Compound & Space group & System & Method & Remark & Phonon frequency at which cumulative κ_lat reaches 50% of the total [cm⁻¹] & Phonon frequency at which cumulative κ_lat reaches 90% of the total [cm⁻¹] \\
\hline
lithium manganese arsenide LiMnAs & P4/nmm & 300 K & r²SCAN & - & 60 & 176 \\
potassium manganese sulfide K₆MnS₄ & P6₃mc & 300 K & r²SCAN+rVV10 & - & 36 & 104 \\
yttrium chromium iridium oxide YCrIrO₆ & P-31c & 300 K & r²SCAN+U & - & 66 & 153 \\
InTe-II & - & 300 K & r²SCAN+rVV10 & - & 57 & 86 \\
CsCl-type CoSi & - & 600 K & r²SCAN & These force constants put the top of the spectrum at 397 cm⁻¹, where frozen waves give 421, so the fit is doubtful & 153 & 290 \\
barium calcium iron oxide Ba₃CaFe₂O₉ & P6₃/mmc & 600 K & r²SCAN+U & - & 60 & 305 \\
Li2Ba2US5 & C2/m & at 300 K & r²SCAN & - & 41 & 97 \\
Gd2Si2O7 & P-1 & at 300 K & r²SCAN & - & 63 & 216 \\
potassium calcium bromide KCaBr₃ & Pnma & 300 K & r²SCAN+rVV10 & - & 38 & 136 \\
ilmenite-type MnO₃Sn & - & 300 K & r²SCAN+U & - & 62 & 167 \\
potassium lithium bismuth oxide KLi₆BiO₆ & R-3m & 300 K & r²SCAN & - & 61 & 295 \\
Ba2NbWN5 & Cmc21 & at 600 K & r²SCAN & - & 56 & 275 \\
PdPS & Pbcn & at 300 K & r²SCAN+rVV10 & - & 54 & 124 \\
AuGeAs & C2 & at 300 K & r²SCAN & - & 41 & 81 \\
huntite-type Al₃B₄ErO₁₂ & - & 600 K & r²SCAN & - & 125 & 361 \\
Na2Ti6O13 & C2/m & at 300 K & r²SCAN & - & 169 & 462 \\